First-principles data

crystal  case  functional  remark  energy of the vertical 0 → +1 charge transition level measured from the valence band edge of amorphous InGa3Zn2O8 [eV]  reorganization energy in the final charge state, q = 0 → +1 [eV]  mass-weighted distortion ΔQ (+1/0) [amu^½ Å]
interstitial H atom in the vicinity of the a-HfO2/a-InGa3Zn2O8 interface  within amorphous InGa3Zn2O8, 0.2 Å off interface 1, attached to 1 O in charge state q = +1, to 1 Hf and 1 Zn in charge state q = -1  DFT-HSE06  one site in one model; one charge is only metastable; this method missed its lab check; includes rebonding  0.49  5.45  6.0